Mn<sub>2</sub>Ga<sub>2</sub>Se<sub>5</sub> [P-3m1]
functional: rVV10
remark: not the ground state
lowest optical phonon frequency at Γ (imaginary shown as negative): 29.09 cm^-1

SrMgS<sub>2</sub> [Pmmn]
functional: MACE-MPA-0 (machine-learned potential)
lowest optical phonon frequency at Γ (imaginary shown as negative): 61.02 cm^-1

Li<sub>2</sub>ZnSiTe<sub>4</sub> [I-4]
functional: PET-OMat-S+D3(BJ) (machine-learned potential)
lowest optical phonon frequency at Γ (imaginary shown as negative): 42.02 cm^-1

SiGe3 [P-4m2]
functional: PET-OMat-S (machine-learned potential)
lowest optical phonon frequency at Γ (imaginary shown as negative): 88.15 cm^-1

MgAs<sub>2</sub>O<sub>6</sub> [P-42<sub>1</sub>m]
functional: DFT (PBEsol)
lowest optical phonon frequency at Γ (imaginary shown as negative): 93.54 cm^-1

Sn4SO7 [R3]
functional: MACE-MPA-0 (machine-learned potential)
lowest optical phonon frequency at Γ (imaginary shown as negative): 77.64 cm^-1

Ru<sub>3</sub>Ge<sub>4</sub> [R-3m]
functional: SevenNet-l3i5 (machine-learned potential)
lowest optical phonon frequency at Γ (imaginary shown as negative): 84.82 cm^-1

Sr<sub>2</sub>Au<sub>3</sub>ZnGa<sub>4</sub> [P-4m2]
functional: r2SCAN meta-GGA
lowest optical phonon frequency at Γ (imaginary shown as negative): 22.49 cm^-1

TaAlN [P4/nmm]
functional: PET-OMat-S (machine-learned potential)
lowest optical phonon frequency at Γ (imaginary shown as negative): 72.82 cm^-1

Ag<sub>2</sub>YAsO<sub>4</sub> [P2/m]
functional: MACE-MPA-0 (machine-learned potential)
lowest optical phonon frequency at Γ (imaginary shown as negative): -274.2 cm^-1

Hg3Zn2STe4 [R3m]
functional: PET-OMAD-S (machine-learned potential)
lowest optical phonon frequency at Γ (imaginary shown as negative): 13.66 cm^-1

Na<sub>2</sub>GeI<sub>4</sub> [I4/mmm]
functional: DFT (PBEsol)
lowest optical phonon frequency at Γ (imaginary shown as negative): -60.63 cm^-1

CsMg4SbP2 [P4/mmm]
functional: DFT (PBEsol)
lowest optical phonon frequency at Γ (imaginary shown as negative): 29.84 cm^-1

Ti<sub>2</sub>V<sub>2</sub>C<sub>3</sub>N [R-3m]
functional: HSE06 hybrid DFT
lowest optical phonon frequency at Γ (imaginary shown as negative): 171.5 cm^-1

PbHfSe<sub>3</sub> [Pm-3m]
functional: SevenNet-0 (machine-learned potential)
lowest optical phonon frequency at Γ (imaginary shown as negative): -65.23 cm^-1

CsRbRhCl<sub>4</sub>Br<sub>2</sub> [I-4m2]
functional: PET-OMat-S (machine-learned potential)
lowest optical phonon frequency at Γ (imaginary shown as negative): 32.68 cm^-1

MgHf<sub>3</sub>N [Pm-3m]
functional: DFT-LDA
lowest optical phonon frequency at Γ (imaginary shown as negative): 133.3 cm^-1

Sr<sub>2</sub>Cu<sub>2</sub>Cr<sub>2</sub>TeS<sub>5</sub> [Pm]
functional: DFT (PBEsol)
lowest optical phonon frequency at Γ (imaginary shown as negative): 61.81 cm^-1

AgZrPd<sub>2</sub> [P6<sub>3</sub>/mmc]
functional: PET-OMAD-S (machine-learned potential)
lowest optical phonon frequency at Γ (imaginary shown as negative): 48.07 cm^-1

CH<sub>3</sub>N<sub>3</sub>O<sub>2</sub>Se [P-1], under 2 GPa pressure
functional: r2SCAN+D3(BJ)
lowest optical phonon frequency at Γ (imaginary shown as negative): 52.58 cm^-1

ZrCoGe<sub>2</sub> [P4/nmm]
functional: MACE-MPA-0 (machine-learned potential)
lowest optical phonon frequency at Γ (imaginary shown as negative): 85.78 cm^-1

CeReIn<sub>5</sub> [P4/mmm]
functional: MACE-MPA-0 (machine-learned potential)
lowest optical phonon frequency at Γ (imaginary shown as negative): 65.60 cm^-1

C<sub>17</sub>H<sub>22</sub>B<sub>10</sub> [P-1], under 1.5 GPa pressure
functional: MACE-MPA-0+D3(BJ) (machine-learned potential)
lowest optical phonon frequency at Γ (imaginary shown as negative): 37.83 cm^-1

Co<sub>5</sub>Si [Cmmm]
functional: MACE-MPA-0 (machine-learned potential)
lowest optical phonon frequency at Γ (imaginary shown as negative): 143.6 cm^-1

NiZnCl<sub>6</sub> [R-3]
functional: SevenNet-0 (machine-learned potential)
lowest optical phonon frequency at Γ (imaginary shown as negative): 66.15 cm^-1

Co4PdNi [Cm]
functional: MACE-MPA-0 (machine-learned potential)
lowest optical phonon frequency at Γ (imaginary shown as negative): 117.9 cm^-1

Ba<sub>2</sub>GeF<sub>8</sub> [C2/m]
functional: PET-MAD-S 1.6 (machine-learned potential)
lowest optical phonon frequency at Γ (imaginary shown as negative): 58.35 cm^-1

ZnTiN<sub>2</sub> (zinc titanium nitride) [I-42d]
functional: DFT (PBEsol)
lowest optical phonon frequency at Γ (imaginary shown as negative): 151.6 cm^-1
one-third of the trace of the high-frequency dielectric tensor: 8.168
n<sub>avg</sub> (long-wavelength limit, mean over directions): 2.858
birefringence Δn (n<sub>e</sub> − n<sub>o</sub>): 0.099

Rh<sub>3</sub>PtAl<sub>4</sub> [Pmmm]
functional: HSE06 hybrid DFT
lowest optical phonon frequency at Γ (imaginary shown as negative): 96.58 cm^-1

UIn [P4/mmm]
functional: PET-OMat-S (machine-learned potential)
lowest optical phonon frequency at Γ (imaginary shown as negative): 85.63 cm^-1

Nb<sub>6</sub>MgPd<sub>3</sub> [Amm2]
functional: PET-OMat-S (machine-learned potential)
lowest optical phonon frequency at Γ (imaginary shown as negative): 51.94 cm^-1

C11H15CuCl2N2O2 [P1], at 4 GPa
functional: PET-MAD-S 1.6+D3(BJ) (machine-learned potential)
lowest optical phonon frequency at Γ (imaginary shown as negative): 49.85 cm^-1